Computed values

| compound | symmetry | case | method | remark | result |
|---|---|---|---|---|---|
| Li2O2 | No. 189 | nitrogen substituting for oxygen (NO), site multiplicity 2, Wyckoff letter e, coordinates 0 0 0.31 | r²SCAN with HSE06 band edges | - | charge-state transition level (+1/0) referenced to the VBM 0.97 eV; charge-state transition level (+1/0) under the CBM 3.26 eV; charge-state transition level (0/-1) referenced to the VBM 2.00 eV; charge-state transition level (0/-1) under the CBM 2.23 eV |
| weberite Sr2Sb2O7 | - | (110) face, top layer half a plane of O, then O and 2 O, from the bulk band edges | HSE | - | ionization potential 7.47 eV |
| GaHgTlF6 | No. 149 | gallium-on-mercury antisite (GaHg) | r²SCAN with HSE06 band edges | further charges may be stable | no. of unpaired electrons for defect charge +1 0.00; no. of unpaired electrons for defect charge 0 1 |
| tetragonal SrSnO3 | I4/mcm | interstitial O | r²SCAN with HSE06 band edges | further charges may be stable | ZPL (h⁺ capture at q = -2) 2.71 eV; Franck–Condon relaxation energy on hole trapping by the -2 charge state 1.31 eV; mean phonon energy of the q → q + 1 hole-capture transition with q = -2 34 meV; Huang–Rhys factor S (lower bound, hole capture, q = -2) 38.9; classical barrier height E_b for nonradiative h⁺ capture at q = -2 0.37 eV; luminescence peak if a centre of charge -2 captures a hole radiatively 1.40 eV |
| GdTi0.75Sc0.25O3 | Pnma | random alloy | r²SCAN+U | - | formation energy per atom -3.63 eV per atom |
| Ti4Lu2O11 | No. 15 | lutetium interstitial (Lu_i) | r²SCAN with HSE06 band edges | further charges may be stable | charge-state transition level (+3/+2) referenced to the VBM 3.69 eV; charge-state transition level (+3/+2) under the CBM 1.12 eV |
| rock salt SrO | No. 225 | neutral oxygen monovacancy (VO), oxygen chemical potential at its upper limit | r²SCAN | - | formation energy before relaxation 7.04 eV; ΔM_tot 0.0 μB |
| Be2Na4K2O5 | No. 136 | oxygen monovacancy (VO), Wyckoff position 2a (0, 0, 0) | HSE | further charges may be stable | charge-state transition level (+2/+1) referenced to the VBM 2.07 eV; charge-state transition level (+2/+1) under the CBM 2.07 eV; charge-state transition level (+1/0) referenced to the VBM 3.05 eV; charge-state transition level (+1/0) under the CBM 1.09 eV |